crystal; case; method; remark; mean energy of the lowest minority-spin Ta d level in the conduction band (above the valence band edge) [eV]; bottom of the lowest minority-spin Ta d level in the conduction band (above the valence band edge) [eV]; top of the lowest minority-spin Ta d level in the conduction band (above the valence band edge) [eV]; filling of the lowest minority-spin Ta d level in the conduction band [%]; share on Ta of the lowest minority-spin Ta d level in the conduction band [%]
InGaZnO4 (R3m) with Ta on 25% of the In sites (3.1×10²¹ cm⁻³); crystal with Ga and Zn in separate layers, periodic array of neutral dopants, at the undoped r2SCAN lattice, no spin-orbit coupling; HSE06 on r²SCAN geometries; not checked against measurements; 5.41; 5.27; 5.62; 0.0; 51